Calculated properties

## adsorbate-free Ta(110), surface Ta atom (bonded to H and 10 Ta, and to C of the adsorbate; 0.1 Å above the adsorbate-free surface's top heavy atom; one of 2 alike) beside reacted ZnEt2 (split into C2H5Zn (on Ta) and C2H5 (on Ta)), coverage = 0.81/nm2
PBEsol ΔSCF on r2SCAN+rVV10 geometries results
remark: its lab check passed, but had no case like this; other products may be lower
E$_{B}$(Ta 4f7/2) (E$_{F}$ = 0, calibrated to one experimental line): 22.03 eV
Ta 4f7/2 binding energy shift relative to the substrate peak: 0.46 eV

## dissociation of adsorbed SiHCl$_{3}$ into adsorbed SiCl$_{3}$ and H on Ni/Si-terminated NiSi(111) with 6.9 preadsorbed Cl atoms per nm², supercell area of 1.16 nm²
rev-vdW-DF2 results
remark: this method missed its lab check on clean surfaces' barriers; the barrier may be too high, as the path starts above the reactants' lowest state; the layer rearranges into a higher form than its reference, and a lower one may exist
activation energy from the adsorbed reactant: 1.10 eV
E$_{TS}$ relative to the gas-phase reactant: 0.72 eV

## aluminum nitride (AlN), Pt$_{\mathrm{Al}}$, charge +1, spin 1, about C3v symmetry, nucleus: Al with 4 N at 1.88 to 1.94 Å, 3.22 Å from the atom with the most spin, mean of 3 alike
DFT-HSE06 results
remark: the isotropic part lacks core polarization
smallest-magnitude principal value of the ²⁷Al hyperfine tensor: 3.27 MHz
principal ²⁷Al hyperfine coupling of second-largest magnitude: 3.64 MHz
²⁷Al principal hyperfine constant A$_{ii}$ (largest in magnitude): 5.09 MHz

## aqueous cleavage of the Si-O bond of Si(OH)3-OGe(OH)3 (a cluster model of SiGe's oxide) by HF with HCl, associative mechanism, 3 additional explicit waters, preformed etchant complex at 1 mol/L
PBE0-D3(BJ)/SMD//B3LYP-D4 results
remark: this method missed its lab check; the change with temperature is unreliable
log10 k (Eyring, per bond, k in s⁻¹, 80 °C, 1 M preassociated etchant): 2.8

## the aqueous cleavage of the Si-Ge bond of SiH2(GeH3)-GeH3 (a cluster model of SiGe) by HF2⁻, 1 further explicit water, etchant at 1 mol/L, associative path
LC-ωPBE-D3(BJ)/SMD//B3LYP-D4 results
remark: this method missed its lab check; a lower path may exist; with so few waters the barrier may be far off; ωB97M-V's barriers for Ge and SiGe are far above those from measured etch rates
maximum Gibbs energy rise from the reactants or any minimum to a later transition state at 25 °C: 111.0 kJ/mol
log10 of the per-bond transition state theory rate in s⁻¹ at 25 °C in 1 M etchant: -6.7

## ordered Hf$_{0.5}$Zr$_{0.5}$O$_{2}$ [Pc], Ti$_{\mathrm{Hf}}$-Y$_{\mathrm{Zr}}$ pair, polar orthorhombic phase, Hf and Zr in alternate (001) planes, charge -1, atom: Ti with 7 O at 1.87 to 2.43 Å, part of the defect
r2SCAN ΔSCF results
remark: such values missed their lab check, which had only other elements
Ti 2p BE shift referenced to the titanium-on-hafnium defect with charge 0: -0.26 eV
initial-state term of ΔE$_{B}$(Ti 2p) (reference: Ti on the Hf site, defect charge 0): -0.34 eV
Ti 2p XPS shift due to final-state effects (referenced to titanium substituting for hafnium in the 0 charge state): 0.08 eV

## HBr adsorbed on bare β-Si3N4(10-10), coverage 0.76 per nm², reacted: split into Br (on Si) and H (on N), 1 Br-H bond opened
ωB97M-V//r2SCAN+rVV10 results
remark: not checked against measurements; other products may be lower
adsorption energy with surface reaction, referenced to the gas-phase molecule (exothermic negative): -4.25 eV

## wurtzite-phase ZnO in which sulfur occupies 4.17% of the anion positions, zero stress, Zn$_{48}$O$_{46}$S$_{2}$ supercell, homogeneous polarization switching via the layered hexagonal phase
HSE06 on r2SCAN+rVV10 geometries results
calculated band gap E$_{g}$ (at the transition state): 2.34 eV

## α-cristobalite SiO2(101) with 4.9 single silanols per nm², band of the rock of CH3 bonded to O (4 modes per cell) at the reacting site after the step O-Hf(OMe)3* + H2O → O-Hf(OH)(OMe)2* + MeOH (earlier: Hf(OMe)4 monomer binds at O-H and loses OMe as MeOH), 1.6 nm² cell
DFT-PBEsol results
remark: not checked against measurements; the product may have lower forms
IR intensity per cell with the field normal to the surface: 3.4 km/mol

## aqueous-phase oxidative attack of H$_{2}$O$_{2}$ on the Ge–Ge bond of a Ge(GeH$_{3}$)$_{3}$-GeH$_{3}$ cluster representing germanium, etchant conc. 1 M, single-step oxidation, 3 added explicit H₂O
ωB97M-V/C-PCM//B3LYP-D4 results
remark: this method missed its lab check; the change with temperature is unreliable; ωB97M-V's barriers for Ge and SiGe are far above those from measured etch rates
log10 of the per-bond transition state theory rate in s⁻¹ at 80 °C in 1 M etchant: -15.3

## product complex of the gas-phase ligand exchange Ta((CH3)3CN)(N(CH3)2)3 + AlH(CH3)2 → TaH((CH3)3CN)(N(CH3)2)2 + Al(N(CH3)2)(CH3)2, spin singlet
r2SCAN-D4//ωB97X-D3(BJ) results
remark: not checked against measurements
H(298 K) − ΣH(free reactants, 298 K): -180.7 kJ/mol

## tungsten carbide (WC) [P$\bar{6}$m2], WC-type phase, uniaxially strained normal to (10$\bar{1}$0), no Poisson relaxation
DFT-PBEsol results
true tensile stress at 1.2% strain: 8.53 GPa
true tensile stress at 3% strain: 20.3 GPa
true tensile stress at 6% strain: 37.1 GPa
true tensile stress at 9% strain: 50.9 GPa
true tensile stress at 12% strain: 61.8 GPa
true tensile stress at 15% strain: 69.5 GPa

## reaction AlH3(N(CH3)3)* → AlH2(N(CH3)3)* + H* on Al/Ni-terminated NiAl(110) precovered with 2.4 dmap per nm², 1.64 nm² cell, dmap: 1-dimethylamino-2-propoxide
rev-vdW-DF2 results
remark: this method missed its lab check on clean surfaces' barriers; the layer has a lower arrangement that the search missed; any barrier to entering the layer is left out
E$_{TS}$ relative to the gas-phase reactant: -1.64 eV

## cubic Y2O3 [Ia-3], Cu on Y's site, on the Y site with 6 O neighbours at a mean 2.28 Å, net spin 2 μB at charge +2 and 1 μB at charge +1
HISS + one-dimensional multiphonon theory with HSE06 coupling results
remark: the same atoms are lower as another defect; the host also self-traps holes; such values missed their lab check badly, and real capture can be far faster
direct nonradiative multiphonon hole capture cross section at room temperature, initial charge state +1: 2.1e-19 cm²

## O vacancy near the interface of SiO$_{2}$ on strain-relaxed Si$_{0.5}$Ge$_{0.5}$(001), d = 0.0 Å from interface 1 into a-SiO$_{2}$, local coordination 2 × Si
DFT-r2SCAN results
remark: one site in one model; the same calculation in HSE06 missed its lab check
spacing of the (q/q−1) and (q+1/q) charge transition levels, U_eff = ε(q/q−1) − ε(q+1/q), at q = -1: -2.18 eV

## reaction MoCp2Cl2(g) + H2O2(g) → Mo(s) + 5/3 CpH(g) + 5/3 CO(g) + 1/6 O2(g) + 2 HCl(g)
rev-vdW-DF2 results
remark: this method missed its lab check, putting depositions too far uphill
electronic reaction energy ΔE$_{r}$: 1.16 eV
Gibbs free energy of reaction at 200 °C and 1 bar partial pressure of each gas: -1.89 eV
Gibbs free energy of reaction at 300 °C and 1 bar partial pressure of each gas: -2.44 eV
Gibbs free energy of reaction at 400 °C and 1 bar partial pressure of each gas: -2.98 eV

## diamond(111), with one H on each top C atom, ordered monolayer of the alkyne C12H5F17 (C-H* + R-C≡CH → C-CH=CHR*, R = 1H,1H,2H,2H-perfluorodecyl), 3.65 molecules per nm², 2 per cell
optB88-vdW on rev-vdW-DF2 geometries results
remark: this kind of calculation missed its lab check; such changes were mostly too negative
ΔΦ (vacuum level shift, no band bending): 1.38 eV

## a single Au adatom at a B step (with a triangular microfacet) of Ag(111)
r2SCAN+rVV10 results
minimum Ag distance at the step's foot: 2.71 angstrom
atoms-in-molecules (Bader) charge at the step foot: -0.35 e
Hirshfeld spin moment, absolute value, at the step's foot: 0.00 Bohr magnetons

## interphase-boundary diffusion of P along coincidence-matched Ru(0001)/N-terminated TiN(111), lattices matched 16:13 by surface cells, in-plane rotation 13.9°, TiN lattice strained to fit by 0.3% and 0.3%
DFT-r2SCAN results
remark: this method missed its lab check; an idealized interface
Q ∥ [2$\bar{1}$$\bar{1}$0] (incl. any defect formation): 2.29 eV
Q ∥ [01$\bar{1}$0] (incl. any defect formation): 2.29 eV
minimum activation energy over directions, referenced to bulk diffusion: -1.33 eV
ΔQ + E$_{seg}$ for the direction of lowest activation energy, with ΔQ = Q$_{gb}$ − Q$_{bulk}$: -2.11 eV

## decomposition of ScCl$_{3}$* to ScCl$_{2}$* + Cl* over Al/Sc-terminated Al$_{3}$Sc(111) in the presence of coadsorbed CH$_{3}$ (8.6 nm⁻²), supercell area of 1.16 nm²
RPBE//rev-vdW-DF2 results
remark: the layer rearranges into a higher form than its reference, and a lower one may exist; only an estimate, as no saddle converged
activation energy from the adsorbed reactant: 2.49 eV

## slab model of the orthorhombic Pca21 ZrO$_{2}$ (011) surface (free-standing, 12 cation layers), polar axis [001], no adsorbates
r2SCAN+rVV10 results
remark: not checked against measurements; it may have no barrier to the lower form; only metastable; the k-mesh can miss a band edge
ionization energy at the positive polar face: 3.95 eV
E$_{vac}$ − E$_{VBM}$ at the negative polar surface: 6.26 eV
electron affinity (EA) on the face with positive polarisation charge: 1.97 eV
electron affinity E$_{vac}$ − E$_{C}$ on the side with negative bound polarization charge: 4.28 eV
calculated band gap E$_{g}$ (counting any surface states): 1.97 eV

## planar-constrained hexagonal h-GaN with 37.5% of the cations replaced by Mg and 12.5% by W, σ = 0, single SQS configuration, Ga$_{24}$Mg$_{18}$W$_{6}$N$_{48}$
HSE06 on r2SCAN+rVV10 geometries results
remark: not checked against measurements; an electronic state is unsure
energy referenced to the wurtzite polymorph: 128.1 meV per formula unit

## bare cubic TaN(100), distorted, C atom (bonded to 3 H and N; one of 4 alike) of intact adsorbed Hf(NEtMe)4, coverage 0.65 per nm²
r2SCAN ΔSCF on r2SCAN+rVV10 geometries results
remark: not checked against measurements; the thin slab distorts; the surface is metastable, as it has a lower form; the slab is probably too thin, so it may be 0.4 eV off; the hole is probably overscreened in this small cell
core-level C 1s binding-energy shift (relative to C bonded to 3 H and N in gaseous Hf(NEtMe)4, a mean over 4 such atoms, after adding the adsorbate-free surface's work function): -1.22 eV
final-state (screening) part of the C 1s shift (relative to C bonded to 3 H and N in gaseous Hf(NEtMe)4, a mean over 4 such atoms, after adding the adsorbate-free surface's work function): -2.22 eV

## gallium arsenide (GaAs), Te$_{\mathrm{As}}$-V$_{\mathrm{Ga}}$ pair, global-minimum configuration found for each charge state
DFT-HSE06 results
relaxation volume in charge state -1 with the Fermi level at the valence band maximum: -3.8 Å3
ΔV$_{rel}$ (q = -1, E$_{F}$ = E$_{C}$): -22.6 Å3
biaxial strain coefficient of the defect formation energy ((001) plane, tensile positive), lowest value over all orientations, charge state -1, Fermi energy at the valence-band edge: 12 meV/%
maximum dE_f/dε over defect orientations for biaxial tensile strain in the (001) plane, q = -1, E$_{F}$ at the VBM: 24 meV/%
rate of change of the formation energy with uniaxial-stress tensile strain along [110], q = -1, Fermi energy at the valence band edge, lowest value over orientations: -15 meV/%
strain coefficient of the formation energy (tension positive) for uniaxial loading along [110] with free lateral relaxation, most positive over orientations, charge -1, Fermi level at E$_{V}$: 26 meV/%

## Si(111) terminated with 1 ML F (one per top Si atom) and carrying an extra 6.9 F/nm², removal of one surface atom as SiF2(g), 1.15 nm² supercell
RPBE//r2SCAN+rVV10 results
remark: not checked against measurements; a rebuilt layer, which a real surface needn't reach; an upper bound
removal energy at the easiest site found, with any ligands taken from the surface: 1.02 eV

## wet-etch step in which aqueous OH⁻ breaks the Si-O bond of the SiO$_{2}$ cluster model SiF$_{3}$-OSiH$_{3}$, 1 further explicit water, etchant at 1 mol/L, associative path
PBE0-D3(BJ)/SMD//B3LYP-D4 results
remark: this method missed its lab check; with so few waters the separated reactants lie too high, so the etchant seems too reactive
reactant-complex free energy at 25 °C, referenced to the free reactants: 30.4 kJ/mol
G(adduct intermediate) − G(separated reactants) at 25 °C: -103.2 kJ/mol
G$_{rel}$ of transition state 2 (H transfer and Si–O bond rupture, 25 °C, zero at the isolated reactants): -24.2 kJ/mol
Gibbs energy ΔG of the post-reactive complex relative to the reactants at infinite separation (25 °C): -93.3 kJ/mol

## Sc–N bond scission in ScCl$_{2}$(H$_{2}$O)-NHSc(OH)$_{2}$(H$_{2}$O), a molecular model of ScN, via acidic hydrolysis with H$_{3}$O⁺ in water, 1 M etchant, +3 explicit H2O, hydrolytic cleavage
ωB97M-V/SMD//B3LYP-D4 results
remark: this method missed its lab check; the metal has fewer neighbors than in many solids, so may react far more easily than its film; the metal may hold too few waters; ωB97M-V's barriers on metals are below measured ones; forms with a further bridge, which can be much lower, were left out
maximum Gibbs energy rise from the reactants or any minimum to a later transition state at 25 °C: 67.3 kJ/mol
log10 of the per-bond transition state theory rate in s⁻¹ at 25 °C in 1 M etchant: 1.0

## Al$_{0.25}$Ga$_{0.75}$N capped with Si$_{3}$N$_{4}$ on its polar surfaces, N dangling bond (backed by two Si and one Al) with Se in place of the N (charge 0; 1.4 Å into the amorphous Si3N4 from the interface at the metal face (0001) of Al0.25Ga0.75N; nearest its centre are Se at 0.0 Å, Si at 2.3 Å and Si at 2.3 Å) in a stack
PBEsol on HSE06 geometries results
remark: atoms' shifts narrowly missed their lab check; one small model of the interface
initial-state shift in the 1s binding energy of one nitrogen atom caused by the defect centered 3.2 Å away: 0.05 eV
initial-state ΔBE(N 1s) due to the defect (single atom, lower ΔBE of 2 site types 3.3 Å from defect center): 0.06 eV
defect-induced initial-state N 1s binding-energy shift for one atom 3.3 Å from the defect center (higher-valued of 2 site types at that distance): 0.12 eV
initial-state shift in the 2p binding energy of one silicon atom caused by the defect centered 3.3 Å away: 0.16 eV
initial-state ΔBE(N 1s) due to the defect (single atom, lower ΔBE of 2 site types 3.4 Å from defect center): -0.12 eV
defect-induced initial-state N 1s binding-energy shift for one atom 3.4 Å from the defect center (higher-valued of 2 site types at that distance): 0.04 eV

## bixbyite In$_{2}$O$_{3}$, Li$_{\mathrm{In}}$, charge 0, C2 symmetry, local vibrational mode: the 3rd highest of 3, in a phonon gap
DFT-r2SCAN results
remark: its lab check passed, but had no case like this; may lie within the host's longitudinal optical band
harmonic frequency: 272 cm-1
ω$_{harm}$ (80-site cell, 1 k-point): 266 cm-1
ω$_{harm}$ (⁶Li substituted for ⁷Li at the defect Li): 272 cm-1
harmonic wavenumber after ¹⁶O → ¹⁸O isotopic substitution of the defect's oxygen: 269 cm-1

## ($\bar{1}$11) surface of β-ZrF$_{4}$, reaction ZrI3* + F* + SiI4(g) → ZrI4* + SiFI3(g) at a top Zr atom (originally bonded to 6 F), 1.80 nm² supercell
r2SCAN+rVV10 results
remark: not checked against measurements
ligand-uptake reaction energy: 0.56 eV

## Al substituting for Ni at the coincidence interface of Pnma NiSi(010) with two sheets of graphene, Ni-site substitution (most open site), one solute atom every 1.13 nm², 4:21 lattice match of surface cells, rotated 12.6°, graphene under 2.4% and 1% strain
r2SCAN+rVV10 results
remark: not checked against measurements; an idealized interface, with no sites tried inside the graphene
segregation energy relative to a substitutional site in bulk NiSi (negative = favorable segregation): -1.83 eV

## amorphous Ga2O3, O atom (bonded to 4 Ga; 2.97 Å from the defect) at interstitial H (charge -1; as H on metal; nearest metals Ga at 1.6 Å, Ga at 2.0 Å, Ga at 2.7 Å, Ga at 2.9 Å and Ga at 2.9 Å)
HSE06 on r2SCAN geometries results
remark: such values missed their lab check; a learned potential made the glass; usually not the lowest form at this charge
¹⁷O C_Q: 1.75 MHz